WC gives RhAgCu$_{4}$ intermetallic [No. 166] (remark: doubtful) a density of states within about 0.2 eV of the Fermi level of 0.701 states/eV per atom.
DFT-LDA gives HfMoCSi [R3m] a density of states within about 0.2 eV of the Fermi level of 0.362 states/eV per atom and a mean Fermi velocity of 3.346 10⁵ m/s.